First-principles data

With r2SCAN shifted to the HSE06 gap, we obtain for orthorhombic Na<sub>2</sub>LiAlAs<sub>2</sub> in Ibam, no. 72 a static index of refraction (electronic only) of 2.69, an electronic part of the relative permittivity (ε<sub>el</sub>) of 7.21, a refractive index n (λ = 589 nm) of 3.04, a Δn (long-wavelength limit) of 0.111, a birefringence at a wavelength of 589 nm of 0.177 and an optical absorption edge at 1 μm⁻¹ (direct transitions only) of 2.32 eV. Calculations on Cs2NaBiCl6 in Fm-3m with r2SCAN shifted to the HSE06 gap+SOC yield a static index of refraction (electronic only) of 1.83, an electronic part of the relative permittivity (ε<sub>el</sub>) of 3.33, a refractive index n (λ = 589 nm) of 1.88, an Abbe number V<sub>d</sub> of 18, an optical absorption edge at 1 μm⁻¹ (direct transitions only) of 4.03 eV and a calculated absorption onset relative to the band gap of 0.32 eV. Calculations on trigonal LaCrTeO<sub>6</sub> in P-31c, no. 163 with r2SCAN+U shifted to the HSE06 gap yield a static index of refraction (electronic only) of 1.93, an electronic part of the relative permittivity (ε<sub>el</sub>) of 3.73, a refractive index n (λ = 589 nm) of 1.97, a Δn (long-wavelength limit) of 0.053, a birefringence at a wavelength of 589 nm of 0.060 and an Abbe number V<sub>d</sub> of 39. Calculations on orthorhombic CsGeON in Pca2<sub>1</sub>, no. 29 with r2SCAN shifted to the HSE06 gap yield a static index of refraction (electronic only) of 1.89, an electronic part of the relative permittivity (ε<sub>el</sub>) of 3.56, a refractive index n (λ = 589 nm) of 1.92, a Δn (long-wavelength limit) of 0.050, a birefringence at a wavelength of 589 nm of 0.056 and an Abbe number V<sub>d</sub> of 35. With r2SCAN+rVV10 shifted to the HSE06 gap, we obtain for triclinic ReTe<sub>2</sub> in P-1, no. 2 a static index of refraction (electronic only) of 3.73, an electronic part of the relative permittivity (ε<sub>el</sub>) of 13.9, a refractive index n (λ = 589 nm) of 4.69, a Δn (long-wavelength limit) of 0.659, a birefringence at a wavelength of 589 nm of 1.420 and an optical absorption edge at 1 μm⁻¹ (direct transitions only) of 1.29 eV. With r2SCAN shifted to the HSE06 gap, we obtain for monoclinic CsKZnSn in P2<sub>1</sub>/m, no. 11 a static index of refraction (electronic only) of 3.04, an electronic part of the relative permittivity (ε<sub>el</sub>) of 9.26, a refractive index n (λ = 589 nm) of 4.07, a Δn (long-wavelength limit) of 0.626, a birefringence at a wavelength of 589 nm of 1.111 and an optical absorption edge at 1 μm⁻¹ (direct transitions only) of 1.32 eV. Calculations on monoclinic CuTeF<sub>6</sub> in C2/c, no. 15 with r2SCAN shifted to the HSE06 gap yield a static index of refraction (electronic only) of 1.80, an electronic part of the relative permittivity (ε<sub>el</sub>) of 3.23, a refractive index n (λ = 589 nm) of 1.89, a Δn (long-wavelength limit) of 0.129, a birefringence at a wavelength of 589 nm of 0.172 and an Abbe number V<sub>d</sub> of 8.2. With r2SCAN shifted to the HSE06 gap, we obtain for tetragonal Fr<sub>3</sub>ZnH<sub>5</sub> in I4/mcm, no. 140 a static index of refraction (electronic only) of 1.82, an electronic part of the relative permittivity (ε<sub>el</sub>) of 3.31, a refractive index n (λ = 589 nm) of 1.88, a Δn (long-wavelength limit) of 0.017, a birefringence at a wavelength of 589 nm of 0.021 and an Abbe number V<sub>d</sub> of 19. Calculations on tetragonal Sr<sub>2</sub>CuO<sub>2</sub>(CO<sub>3</sub>) in I-42m, no. 121 with r2SCAN shifted to the HSE06 gap yield a static index of refraction (electronic only) of 1.93, an electronic part of the relative permittivity (ε<sub>el</sub>) of 3.72, a refractive index n (λ = 589 nm) of 2.02, a Δn (long-wavelength limit) of 0.270, a birefringence at a wavelength of 589 nm of 0.375 and an Abbe number V<sub>d</sub> of 12. Calculations on tetragonal GdTb(PO<sub>4</sub>)<sub>2</sub> in I-4m2, no. 119 with r2SCAN shifted to the HSE06 gap yield a static index of refraction (electronic only) of 1.69, an electronic part of the relative permittivity (ε<sub>el</sub>) of 2.87, a refractive index n (λ = 589 nm) of 1.70, a Δn (long-wavelength limit) of 0.067, a birefringence at a wavelength of 589 nm of 0.069 and an Abbe number V<sub>d</sub> of 90. With r2SCAN shifted to the HSE06 gap, we obtain for monoclinic Na<sub>3</sub>Sr<sub>2</sub>SbO<sub>6</sub> in C2/m, no. 12 a static index of refraction (electronic only) of 1.74, an electronic part of the relative permittivity (ε<sub>el</sub>) of 3.04, a refractive index n (λ = 589 nm) of 1.77, a Δn (long-wavelength limit) of 0.043, a birefringence at a wavelength of 589 nm of 0.046 and an Abbe number V<sub>d</sub> of 34. With r2SCAN+rVV10 shifted to the HSE06 gap, we obtain for triclinic C<sub>8</sub>H<sub>15</sub>N<sub>3</sub>S in P-1, no. 2 a static index of refraction (electronic only) of 1.75, an electronic part of the relative permittivity (ε<sub>el</sub>) of 3.07, a refractive index n (λ = 589 nm) of 1.79, a Δn (long-wavelength limit) of 0.316, a birefringence at a wavelength of 589 nm of 0.373 and an Abbe number V<sub>d</sub> of 23. With r2SCAN+rVV10 shifted to the HSE06 gap, we obtain for C11H9N3O2 in P21 a static index of refraction (electronic only) of 2.00, an electronic part of the relative permittivity (ε<sub>el</sub>) of 3.99, a refractive index n (λ = 589 nm) of 2.31, a Δn (long-wavelength limit) of 0.787, a birefringence at a wavelength of 589 nm of 1.346 and an optical absorption edge at 1 μm⁻¹ (direct transitions only) of 2.47 eV. Calculations on trigonal Cs<sub>2</sub>NaCoH<sub>6</sub> in P-3m1, no. 164 with r2SCAN shifted to the HSE06 gap yield a static index of refraction (electronic only) of 1.68, an electronic part of the relative permittivity (ε<sub>el</sub>) of 2.81, a refractive index n (λ = 589 nm) of 1.71, a Δn (long-wavelength limit) of 0.019, a birefringence at a wavelength of 589 nm of 0.020 and an Abbe number V<sub>d</sub> of 31. Calculations on triclinic C<sub>18</sub>H<sub>24</sub>CuN<sub>6</sub>O<sub>10</sub> in P-1, no. 2 with r2SCAN+rVV10 shifted to the HSE06 gap yield a static index of refraction (electronic only) of 1.71, an electronic part of the relative permittivity (ε<sub>el</sub>) of 2.93, a refractive index n (λ = 589 nm) of 1.74, a Δn (long-wavelength limit) of 0.375, a birefringence at a wavelength of 589 nm of 0.407 and an Abbe number V<sub>d</sub> of 36.